Simulation summary

Within harmonic transition-state theory on rev-vdW-DF2, RuCl2(CO)2* → RuCl2(CO)* + CO* on Ru(0001) precovered with 4.9 I atoms/nm² (surface cell area 1.02 nm²) (remark: this method missed its lab check on clean surfaces' barriers; the barrier may be too low, as DFT didn't follow the whole path) is found to have a log10 of the forward rate constant in s⁻¹ (200 °C) of 5.8, a log10 of the forward rate constant in s⁻¹ (300 °C) of 7.0, a log10 of the forward rate constant in s⁻¹ (400 °C) of 7.8 and a log10 of the backward rate constant in s⁻¹ (300 °C, per site at unit coverages) of -3.5.

Mo(111): NHNH* → 2 NH* was studied in harmonic transition-state theory on RPBE//rev-vdW-DF2, where its log10 of the forward rate constant in s⁻¹ (200 °C) equals 9.1, its log10 of the forward rate constant in s⁻¹ (300 °C) equals 9.8, its log10 of the forward rate constant in s⁻¹ (400 °C) equals 10.3, its log10 of the backward rate constant in s⁻¹ (300 °C, per site at unit coverages) equals -5.6 and its log10 of the reaction probability per collision from the gas (300 °C) equals 0.0.